DFT results

HSE06+D3(BJ) gives trigonal Zr3Se4Te2 (space group #156) a density of states within about 0.2 eV of the Fermi level of 0.128 states/eV per atom. DFT (PBEsol) predicts that L11 PdAg (space group R-3m) has a density of states within about 0.2 eV of the Fermi level of 0.471 states/eV per atom, a mean Fermi velocity of 6.726 10⁵ m/s, a Drude plasma energy (mean over directions) of 6.457 eV, a Drude plasma energy (in the basal plane) of 6.722 eV, a Drude plasma energy (along c) of 5.892 eV and a resistivity times mean free path, ρλ (mean over directions) of 8.851 10⁻¹⁶ Ω m². DFT (PBEsol) gives orthorhombic La2BiSb2 (space group #71) a density of states within about 0.2 eV of the Fermi level of 0.586 states/eV per atom, a shear modulus (Hill average) of 30.33 GPa, a Young's modulus (Hill average) of 77.92 GPa, a Poisson's ratio (Hill average) of 0.284, a longitudinal speed of sound in a polycrystal of 3.569 km/s and a transverse speed of sound in a polycrystal of 1.959 km/s. TASK predicts that La4SnGe3 (space group Cm) has a density of states within about 0.2 eV of the Fermi level of 0.644 states/eV per atom. DFT (PBEsol) gives cubic Ru2Ge (space group #225) a density of states within about 0.2 eV of the Fermi level of 1.354 states/eV per atom and a mean Fermi velocity of 4.396 10⁵ m/s. hybrid DFT (HSE06) predicts that tetragonal Cu3Si (tricopper silicide) (space group #123) has a density of states within about 0.2 eV of the Fermi level of 0.226 states/eV per atom and a mean Fermi velocity of 9.239 10⁵ m/s. MS-PBEl predicts that tetragonal YPtAuAg (space group #119) (+1% [001] uniaxial strain) has a density of states within about 0.2 eV of the Fermi level of 0.342 states/eV per atom, a mean Fermi velocity of 6.084 10⁵ m/s, an energy relative to the unstrained cell of 0.541 meV/atom and a uniaxial stress, positive in tension of 1.143 GPa. DFT (PBEsol) predicts that tetragonal MgHf2Ti (space group #123) has a density of states within about 0.2 eV of the Fermi level of 0.919 states/eV per atom, a mean Fermi velocity of 2.773 10⁵ m/s, a shear modulus (Hill average) of 42.25 GPa, a Young's modulus (Hill average) of 108.2 GPa, an elastic constant C11 of 169.7 GPa and an elastic constant C12 of 34.06 GPa. SG4 predicts that RuPtNiSi3 (space group R3m) has a density of states within about 0.2 eV of the Fermi level of 0.646 states/eV per atom. WC gives Mg2NiAg (space group Fm-3m) a density of states within about 0.2 eV of the Fermi level of 0.432 states/eV per atom and a mean Fermi velocity of 7.877 10⁵ m/s. DFT (PBEsol) predicts that orthorhombic TiHf2 (space group #65) has a density of states within about 0.2 eV of the Fermi level of 1.755 states/eV per atom. DFT (PBEsol) gives Co2NiGe2 (space group R3m) (at 12 GPa) a density of states within about 0.2 eV of the Fermi level of 0.474 states/eV per atom. DFT (r2SCAN) predicts that Ni5AlAs (space group P4/mmm) has a density of states within about 0.2 eV of the Fermi level of 0.190 states/eV per atom. DFT (r2SCAN) gives orthorhombic Rh2CdHg3 (space group #65) (-1.5% [010] uniaxial strain) a density of states within about 0.2 eV of the Fermi level of 0.350 states/eV per atom, an energy relative to the unstrained cell of 1.083 meV/atom and a uniaxial stress, positive in tension of -1.159 GPa. DFT (PBEsol) predicts that cubic Mg2CuSn (space group #216) (using the Li2CuSn cell parameters) (remark: doubtful) has a density of states within about 0.2 eV of the Fermi level of 0.361 states/eV per atom and a mean Fermi velocity of 9.648 10⁵ m/s. DFT (PBEsol) gives tetragonal NiAg2In (space group #139) (using the AuAg2In cell parameters) a density of states within about 0.2 eV of the Fermi level of 0.515 states/eV per atom and a largest spin moment on one atom of 0.000 μB. HISS+SOC predicts that trigonal CdSn2Se2Te (space group #156) (biaxial ε∥ = -3%, (0001) plane) has a density of states within about 0.2 eV of the Fermi level of 0.033 states/eV per atom, an energy relative to the unstrained cell of 13.35 meV/atom and a mean in-plane stress, positive in tension of -2.528 GPa. DFT (r2SCAN) predicts that rhombohedral Ti2GeO (space group #160) has a density of states within about 0.2 eV of the Fermi level of 0.570 states/eV per atom and a mean Fermi velocity of 2.806 10⁵ m/s. DFT (r2SCAN) gives tetragonal VTi3C2N2 (space group #123) a density of states within about 0.2 eV of the Fermi level of 0.419 states/eV per atom. DFT (r2SCAN) predicts that PdCoO2 delafossite (biaxial ε∥ = -1.6%, (10-10) plane) has a density of states within about 0.2 eV of the Fermi level of 0.113 states/eV per atom, an energy relative to the unstrained cell of 8.292 meV/atom and a mean in-plane stress, positive in tension of -8.474 GPa. hybrid DFT (HSE06) gives tetragonal BaGa4 (space group #139) a density of states within about 0.2 eV of the Fermi level of 0.231 states/eV per atom. MS2 gives tetragonal TaCu2Ga3 (space group #123) a density of states within about 0.2 eV of the Fermi level of 0.417 states/eV per atom. r²SCAN+D3(BJ) gives tetragonal BaRuAs (space group #129) (using the BaRuP cell parameters) a density of states within about 0.2 eV of the Fermi level of 0.650 states/eV per atom. sX-LDA predicts that NbMo2Si6 (space group C222) (+2% biaxial strain in the (001) plane) has a density of states within about 0.2 eV of the Fermi level of 0.247 states/eV per atom. hybrid DFT (HSE06) predicts that tetragonal Ni2Al (space group #139) (using the Pt2Al cell parameters) has a density of states within about 0.2 eV of the Fermi level of 0.366 states/eV per atom and a mean Fermi velocity of 6.475 10⁵ m/s. DFT (r2SCAN) predicts that TiAl2 (space group P6/mmm) has a density of states within about 0.2 eV of the Fermi level of 0.884 states/eV per atom and a mean Fermi velocity of 2.878 10⁵ m/s. hybrid DFT (HSE06) gives trigonal CaScCu2Si2 (space group #164) a density of states within about 0.2 eV of the Fermi level of 0.335 states/eV per atom, a shear modulus (Hill average) of 51.38 GPa, a Young's modulus (Hill average) of 126.7 GPa, an elastic constant C11 of 192.0 GPa, an elastic constant C12 of 34.88 GPa and an elastic constant C13 of 49.81 GPa. mBEEF gives CaMg3 (space group P63/mmc) a density of states within about 0.2 eV of the Fermi level of 0.477 states/eV per atom. DFT (LDA) gives Ag2B (space group P63/mmc) a density of states within about 0.2 eV of the Fermi level of 0.337 states/eV per atom. v2-sregTM predicts that tetragonal WGe2 (tungsten digermanide) (space group #139) (uniaxially strained by +1% along [110], zero transverse strain) has a density of states within about 0.2 eV of the Fermi level of 0.240 states/eV per atom and a mean Fermi velocity of 4.377 10⁵ m/s. M11-L predicts that HfCu5Al (space group P4/mmm) has a density of states within about 0.2 eV of the Fermi level of 0.355 states/eV per atom. revTPSS gives rhombohedral BaIrGa2 (space group #166) a density of states within about 0.2 eV of the Fermi level of 0.700 states/eV per atom and a mean Fermi velocity of 5.145 10⁵ m/s.